First-principles data

Calculations on a near-interface N dangling bond back-bonded to two Si for Si3N4 on polar Al0.25Ga0.75N faces (3.3 Å into the amorphous Si3N4 from interface 2, the N face, (000-1), of Al0.25Ga0.75N against Si3N4, total charge +1, reaction: N-H + H on an anion → bare N + H2) with HISS (remark: one path at one site in one model; the bonds that change differ from those named; an end point may not be fully relaxed; not checked against measurements) yield a ΔE of the initial state vs. lone neutral DB, free H2 and one hole at E_VBM(Al0.25Ga0.75N) of -6.19 eV.